We ran r²SCAN+rVV10 on germanous oxide (GeO) (space group #129) and found that its lattice constant a is 3.554 Å, its lattice parameter c is 4.303 Å, its ρ_calc is 5.415 g/cc and its average nearest-neighbor distance ⟨dNN⟩ is 2.054 Å.